{"compound": "OH-terminated α-cristobalite SiO₂(101) with 4.9 OH nm⁻² as single silanols", "system": "reaction O-AlMeCl* + H2O → O-AlMe(OH)* + HCl (co-reactant's ligand exchange; following O-H* + AlMe2Cl → O-AlMeCl* + CH4; the grafted Al is bonded to one O and one OH of the surface), A_cell = 1.63 nm²", "method": "rev-vdW-DF2//r2SCAN+rVV10", "remark": "not checked against measurements; includes a rearrangement of the surface", "ΔE_ads of the pre-reaction complex (negative when bound) [eV]": -1.02}